Simulation summary

With r2SCAN meta-GGA, we obtain for Sc3InAlN5 (Cm) (+1.2% biaxial strain in the (100) plane) a longest distance from N to its first shell of neighbours of 2.399 Å and a strain normal to the (100) plane of -0.612 %.
With HSE06@PBE, we obtain for CaMg2Bi2 (P-3m1, No. 164) (+3% axial strain in the [0001] direction) a theoretical smallest direct gap of 1.097 eV.
With EAM (force field), we obtain for CoNiCu (P3m1) (+1.5% biaxial strain in the (10-10) plane, other dimensions held) an energy relative to the unstrained cell of 5.196 meV/atom and a mean in-plane stress, positive in tension of 4.717 GPa.
With DFT (PBEsol), we obtain for ordered Sc0.5Al0.5N (R3m, No. 160) a theoretical band gap of 2.94 eV.